When YSc2Sn4 [Immm] is calculated with r2SCAN, the formation energy per atom is -0.5 eV atom⁻¹.